Calculations on the neutral Se vacancy (VSe) (site 8 of 9) in Hf$_{3}$Zr$_{2}$SSe$_{9}$ in No. 156 (45-atom cell) with r2SCAN+D3(BJ)-ATM (remark: doubtful: the moment doesn't fit the electron count, so bands are partly filled on this k-mesh) yield a total spin moment per cell of 1.804 Bohr magnetons and a maximum local spin moment of 0.261 Bohr magnetons.

Calculations on As incorporated on the Se sublattice (AsSe) (site 6 of 6) in InGa$_{3}$TeSe$_{3}$ in No. 1 (1 in 12) with r2SCAN+D3(BJ) (remark: doubtful: the moment doesn't fit the electron count, so bands are partly filled on this k-mesh) yield a total spin moment per cell of 0.556 Bohr magnetons and a maximum local spin moment of 0.054 Bohr magnetons.

With LDA, we obtain for P incorporated on the O sublattice (P$_\text{O}$) in zircon-type lutetium orthovanadate (12.5% P) a total spin moment per cell of 1 Bohr magnetons and a maximum local spin moment of 0.299 Bohr magnetons.

With r2SCAN, we obtain for Co incorporated on the Ru sublattice (CoRu) in LaYRu$_{4}$ in No. 216 (1 in 16) (remark: doubtful) a total spin moment per cell of 1.228 Bohr magnetons.

With LDA, we obtain for Br incorporated on the O sublattice (BrO) in Ba$_{2}$SrSeO$_{6}$ in No. 225 (1 in 24) a total spin moment per cell of 0.998 Bohr magnetons and a maximum local spin moment of 0.190 Bohr magnetons.

Calculations on the neutral Bi vacancy (VBi) in a sheet of CaBi$_{2}$S$_{4}$ (28-atom cell) with PBEsol yield a total spin moment per cell of 1 Bohr magnetons and a maximum local spin moment of 0.317 Bohr magnetons.

Calculations on the neutral Al vacancy (VAl) in Al$_{3}$PO$_{7}$ in No. 160 (33-atom cell) with mBJ yield a total spin moment per cell of 3 Bohr magnetons and a maximum local spin moment of 0.771 Bohr magnetons.

Calculations on Ti substituting for W in 2H-WTe2 in P63/mmc (12.5% Ti) with rVV10 (remark: doubtful: the cell isn't fully relaxed) yield a total spin moment per cell of 0.724 Bohr magnetons and a maximum local spin moment of 0.124 Bohr magnetons.